## alpha-quartz germania in P3121, #152, aluminum-phosphorus pair (Al_Ge–P_Ge), charge +1, spin 1/2, about C1 symmetry, nucleus: Ge with 4 O at 1.72 to 1.83 Å, 1.83 Å from the atom with the most spin
HSE results
remark: HSE06, which gave the structure, may spread the hole too far; the isotropic part lacks core polarization
isotropic ⁷³Ge hyperfine coupling a: 13.2 MHz
axial ⁷³Ge hyperfine coupling b (A∥ = a + 2b): 0.37 MHz

## germanium (Ge), carbon-vacancy pair (C_Ge–Va_Ge), at the measured lattice, charge -2, spin 1, about Cs symmetry, nucleus: Ge with 4 Ge at 2.44 to 2.48 Å, 3.55 Å from the atom with the most spin
HSE results
remark: the isotropic part lacks core polarization
isotropic ⁷³Ge hyperfine coupling a: -6.49 MHz
axial ⁷³Ge hyperfine coupling b (A∥ = a + 2b): -1.31 MHz

## zinc-blende Si0.5Ge0.5, nickel-on-silicon substitution (Ni_Si), an ordered alloy, charge -2, spin 1, about C3v symmetry, nucleus: Ge with 4 Si at 2.40 to 2.41 Å, 6.05 Å from the atom with the most spin, mean of 6 alike
r2SCAN on HSE06 geometries results
remark: the isotropic part lacks core polarization
isotropic ⁷³Ge hyperfine coupling a: -5.66 MHz
axial ⁷³Ge hyperfine coupling b (A∥ = a + 2b): -0.62 MHz